Formula, System, Theory, Remark, Result
Ruddlesden-Popper phase Ba₅Hf₄O₁₃, unstressed I4/mmm structure, r2SCAN+rVV10, not checked against measurements, Hf-site ECoN 6; maximum Hf displacement from the ideal position 0.03 Å; maximum O displacement from the ideal position 0.03 Å
monoclinic (P21/c) HfO2 with C on 1.56% of the anion sites and compensating vacancies on 1.56% of the O sites, "stress-free, Hf32CO62 cell", r2SCAN+rVV10, -, effective coordination of Hf atoms 6.6; mean interatomic distance from Hf to its bonded neighbors 2.126 Å; effective coordination of O atoms 3.4; mean interatomic distance from O to its bonded neighbors 2.127 Å; effective coordination of C atoms 3.9; mean interatomic distance from C to its bonded neighbors 2.139 Å